Computed values

Formula; Symmetry; Theory; Average volume per atom [A^3/atom]
As2In4PSb; Pm, no. 6; PBEsol; 29.7